oxygen vacancy with an added fluorine atom near the interface of Al$_2$SiO$_5$ deposited on GaN(0001), 1.1 Å into the amorphous Al2SiO5 from interface 2, the N face, (000-1), of GaN against Al2SiO5
functional: HISS
remark: one site in one model; not checked against measurements
F binding energy at fixed charge state q = +1 (free-atom reference, positive = bound): 6.93 eV
E$_{bind}$(F) (isolated-atom reference, exothermic positive, E$_F$ = E$_{CBM}$ of GaN): 5.07 eV

Al(CH$_3$)$_3$ adsorbed on Al-terminated Al$_3$Ta(110) precovered with 5.7 I per nm², 1.4 nm² cell
functional: r²SCAN+rVV10//rev-vdW-DF2
remark: a rough estimate, and no saddle
energy for the molecule to squeeze through the adlayer, with the gas-phase molecule as zero: 0.13 eV

aqueous H$_3$PO$_4$ attack breaking the Si-O bond of Si(CH$_2$OH)(OH)$_2$-OSiH$_3$ (cluster model of a low-k dielectric film or a silane monolayer), 3 further explicit waters, etchant at 1 mol/L, associative path
functional: r²SCAN-D4/SMD//B3LYP-D4
remark: this method missed its lab check; in ωB97M-V/SMD it lies below a neighboring minimum, so is no barrier from that side
ΔG‡(TS1) vs. separated reactants (Si–O formation, 25 °C): 38.7 kJ/mol

perovskite SrZrO$_3$ supercell of 8 formula units with 1 Zr replaced by In and 1 H added interstitially, lowest arrangement found, stress-free, space group P1
functional: r²SCAN+rVV10
remark: not checked against measurements
fraction of O character at the top of the valence band: 0.88
fraction of In character at the top of the valence band: 0.09
Zr-projected weight of the conduction band edge: 0.87
Sr-projected weight of the conduction band edge: 0.07
O-projected weight of the conduction band edge: 0.06

amorphous In-Ga-Zn oxide (In:Ga:Zn = 5:1:6), O atom (bonded to 2 In and 2 Zn; 3.59 Å from the defect) at interstitial H (charge +1; as a hydroxyl; nearest metals Zn at 2.4 Å, Ga at 2.6 Å, Zn at 2.6 Å, Zn at 2.7 Å and In at 2.8 Å)
functional: r²SCAN
remark: such values missed their lab check; a learned potential made the glass
¹⁷O QCC (C_Q): 1.80 MHz
EFG asymmetry parameter η: 0.68

rock salt MgO, diffusion of Mg-site Li via Mg vacancies, path: the lowest for long-range travel, charge -3
functional: GGA-PBEsol
remark: the pair may not be bound; a rival form or path lies close; not checked against measurements
pressure derivative of the migration barrier, dE_m/dP: 5.7 Å3
minimum ∂E$_m$/∂ε$_{biax}$ over orientations, (001) plane, tensile strain positive: -92 meV/%
rate of change of the diffusion barrier with equibiaxial tensile strain in the (001) plane, highest value over orientations: -70 meV/%
min. dE_m/dε over orientations (uniaxial stress ∥ [110], tensile ε > 0): -110 meV/%
largest (most positive) strain coefficient of the migration energy among orientations, under uniaxial tension along [110]: 24 meV/%

4H-SiC (P6$_3$mc), Ti–vacancy defect pair (Ti$_{\mathrm{Si}}$–V$_{\mathrm{C}}$), 4H polytype, charge +2, on the C site with 4 Si at 1.88 to 1.90 Å and the Si site with 4 C at 1.88 to 1.89 Å, atom: Ti with 3 C at 1.99 to 2.04 Å, part of the defect
functional: PBEsol ΔSCF on r²SCAN geometries
remark: such values missed their lab check, which had only other elements
Ti 2p XPS chemical shift vs. Ti on the Si site (q = 0): 1.24 eV

amorphous In-Ga-O with In:Ga = 3:1, O atom (bonded to 3 In and 1 Ga; 3.09 Å from the defect) at interstitial H (charge +1; as a hydroxyl; nearest metals Ga at 2.4 Å, In at 2.6 Å, In at 2.7 Å, In at 2.8 Å and In at 3.1 Å)
functional: r²SCAN
remark: such values missed their lab check; a learned potential made the glass
¹⁷O QCC (C_Q): -1.83 MHz
EFG asymmetry parameter η: 0.73